formula & space group & case & method & remark & formation energy [eV/atom] & experimental value \\
\hline
Ta2C & Fd-3m & - & MACE-MPA-0 (machine-learned potential) & - & -0.54 & Ta2C (P-3m1): formation enthalpy -48.5 kcal/mol (298 K) \\
Hf2GeSiO8 & I-4 & - & PBE & doubtful & -2.78 & - \\
Ga$_3$AlIn$_2$Sb$_2$As$_4$ & C2, No. 5 & - & r2SCAN & - & -0.34 & - \\
SnSi2GeO8 & Pmmm & - & r2SCAN & doubtful: it includes the strain energy of another functional's geometry & -2.23 & - \\
Ag$_3$Co & Pm$\bar{3}$m, No. 221 & - & r2SCAN+rVV10 & doubtful: it includes the strain energy of another functional's geometry & 0.27 & - \\
Zn$_3$Mg$_3$TeSe$_5$ & P31m, No. 157 & - & PET-OMat-S+D3(BJ) (machine-learned potential) & - & -0.88 & - \\
CdI2-type iron dibromide & - & - & rev-vdW-DF2 & - & -0.64 & formation enthalpy -249.8 kJ/mol (298 K) \\
Al$_2$Cu$_2$RhNi$_3$ & Fmm2, No. 42 & - & PET-OMat-S (machine-learned potential) & - & -0.27 & - \\
CuPdIr$_2$B$_2$ & Cc, No. 9 & - & PBE & - & -0.24 & - \\
PtPdGeSi & P21/m & - & PBEsol & doubtful: it includes the strain energy of another functional's geometry & -0.56 & - \\
SrZrO3 & Imma & - & PBE & - & -3.30 & SrZrO3 (Pnma): formation enthalpy -422.6 kcal/mol (298 K) \\
InAlK$_2$Te$_4$ & I$\bar{4}$2m, No. 121 & - & PBEsol & - & -0.71 & - \\
MoN & P63/mmc & - & r2SCAN & doubtful: it includes the strain energy of another functional's geometry & -0.50 & MoN (phase not stated): formation enthalpy -70 kJ/mol \\
W$_3$V & Cmmm, No. 65 & - & r2SCAN+SOC & doubtful: it includes the strain energy of another functional's geometry & -0.05 & - \\
Sn$_4$Pt & Ccce, No. 68 & - & PBEsol & - & -0.34 & - \\
orthorhombic SnAg$_3$ & - & - & r2SCAN+D3(BJ)+SOC & doubtful: it includes the strain energy of another functional's geometry & 0.02 & formation enthalpy -16.8 kJ/mol (298 K) \\
InAlPO$_5$ & P1, No. 1 & - & SevenNet-l3i5+D3(BJ) (machine-learned potential) & - & -2.26 & - \\
Cd3ZnCl8 & C2/m & - & MACE-MPA-0+D3(BJ) (machine-learned potential) & - & -1.28 & - \\
ordered WGe$_{0.5}$Si$_{1.5}$ & Amm2, No. 38 & - & PBEsol & - & -0.32 & - \\
Ga7As3PSb3 & P1 & - & PBEsol & doubtful: it includes the strain energy of another functional's geometry & -0.21 & - \\
Pt$_3$Se$_4$Te$_2$ & P3m1, No. 156 & - & PBE+D3(BJ) & - & -0.37 & - \\
SrPbSiGeO6 & Pmmm & - & PBE & doubtful: it includes the strain energy of another functional's geometry & -1.99 & - \\
PdZnMg$_2$ & Fm$\bar{3}$m, No. 225 & - & rev-vdW-DF2 & doubtful: it includes the strain energy of another functional's geometry & -0.40 & - \\
Cu4OSe & P-43m & - & MACE-MPA-0 (machine-learned potential) & - & -0.18 & - \\
Fe$_2$PBr & P4mm, No. 99 & atomically thin sheet, 1 layer thick & MACE-MPA-0 (machine-learned potential) & doubtful: it includes the strain energy of another functional's geometry & -0.05 & - \\
ordered Ta$_{0.5}$Nb$_{0.5}$N & P$\bar{6}$, No. 174 & - & MACE-MPA-0 (machine-learned potential) & - & -1.01 & - \\
ordered Si$_{0.5}$Sn$_{0.5}$ & Imm2, No. 44 & - & r2SCAN & - & 0.16 & - \\
NiCoSi$_4$ & C2/m, No. 12 & - & PBE & doubtful: it includes the strain energy of another functional's geometry & -0.44 & - \\
SnBaS$_2$ & P2$_1$/c, No. 14 & - & r2SCAN & - & -1.51 & - \\
ordered Sr$_{0.5}$Ca$_{0.5}$Cl$_2$ & R$\bar{3}$m, No. 166 & - & PBE & - & -2.46 & - \\
Si$_2$CGe & R3m, No. 160 & - & PBE+D3(BJ) & doubtful: it includes the strain energy of another functional's geometry & 0.32 & - \\
NbWS4 & Pmma & - & PBE+D3(BJ) & - & -1.07 & - \\